Calculated properties

PET-MAD-S 1.6 (machine-learned potential) run on Cs2Li3At5 (C2/m) (remark: doubtful: it relaxed to a cell whose proportions differ from the given one's by over 8%) finished: lowest optical phonon frequency at Γ (imaginary shown as negative) = -37.46 cm-1
r²SCAN run on BiCuO4 (Cmmm), (001) in-plane biaxial strain of +1% finished: lowest optical phonon frequency at Γ (imaginary shown as negative) = 127.4 cm-1